HSE06 predicts that C on Si's site next to a vacancy of N in β-Si3N4 in P63/m (in its lowest form at each charge) (remark: not checked against measurements) has a relaxation volume in charge state 0 of -10.1 Å^3. HSE06-D3(BJ) on r2SCAN+rVV10 geometries predicts that the ZrSe2 monolayer supported on a polar α-In2Se3-like In2S3 monolayer ((1×1)/(1×1) heterostructure, polar layer lattice-matched by strain, upon switching its polarization from away from to toward ZrSe2) (remark: not checked against measurements) has a change in total energy per unit area of 0.90 meV Å⁻².